r²SCAN gives Ba1 Ge2 Rh5 Sb1 (Cmcm, No. 63) a D_calc of 9.04 g/cm³, an energy of cohesion of 4.99 eV atom⁻¹ and a density of states at the Fermi energy of 0.62 per eV per atom. r²SCAN+U predicts that Ac8Co7TeO24 (R-3) has a mean atomic volume of 12.7 Å^3/atom. r²SCAN+U gives Co1 Ge1 Li2 O4 (Pmn21, No. 31) a mean atomic volume of 10.8 Å^3/atom. r²SCAN gives B2 La1 Ru2 (I4/mmm, No. 139) a formation energy per atom of -0.53 eV atom⁻¹. r²SCAN gives ScZr2Ni9 (R-3m) a formation energy per atom of -0.42 eV atom⁻¹. r²SCAN gives Be2 Ni7 Ti3 (R-3m, No. 166) a computed band gap Eg of 0.00 eV. r²SCANh predicts that Cl1 Li7 N2 (Cm, No. 8) has a formation energy per atom of -0.72 eV atom⁻¹. vdW-DF3-opt2 gives niobium oxide dibromide (C2, No. 5) a formation energy per atom of -1.65 eV atom⁻¹. r²SCAN predicts that Na8Se3S (R-3m) has a formation energy per atom of -1.26 eV atom⁻¹. r²SCAN gives lithium platinate (C2/m, No. 12) a q_Bader(O) of -1.12 e. HSE gives layered perovskite K2MgF4 a mean atomic volume of 15.0 Å^3/atom. r²SCAN predicts that Al1 Cs2 Ga1 H4 (Pmma, No. 51) has a mean atomic volume of 23.2 Å^3/atom.